{"formula": "ordered ZnSe0.25S0.75", "sg": "P-43m", "case": "Nb dopant on a Zn site, alloy with ordered site occupancies", "xc": "HSE", "FWHM at 300 K of the luminescence from electron capture by a centre of charge +2 [eV]": 0.34}
{"formula": "boron nitride", "sg": "F-43m", "case": "Si interstitial defect", "xc": "DD-RSH-CAM", "remark": "a lower state may be missing; the guest may have taken a host atom's site; this method missed its lab check on levels", "FWHM at 300 K of the luminescence from electron capture by a centre of charge +2 [eV]": 0.78}
{"formula": "ferroelectric SBT", "case": "Pd interstitial defect", "xc": "DD-RSH-CAM", "remark": "a lower state may be missing; this method missed its lab check on levels", "emission FWHM at 300 K for hole capture in charge state +1 [eV]": 0.78}
{"formula": "zircon (ZrSiO4)", "case": "Mg interstitial defect", "xc": "HSE", "remark": "the carriers may be the host's own; a lower state may be missing; a charge may not be stable; this method missed its lab check on levels", "emission FWHM at 300 K for hole capture in charge state +1 [eV]": 0.72}